O-vacancy defect near the interface of an amorphous Al2O3 film on amorphous SiO2, 6.1 Å into the amorphous SiO2 from interface 1, total charge 0, reaction: among the atoms of Si-Si + a free H atom, a step that forms Si-H; r²SCAN+rVV10 (remark: one path at one site in one model; a more direct path may be much lower; may include a change elsewhere in the stack; not checked against measurements); TS energy vs. the neutral site alone plus a free H atom -0.12 eV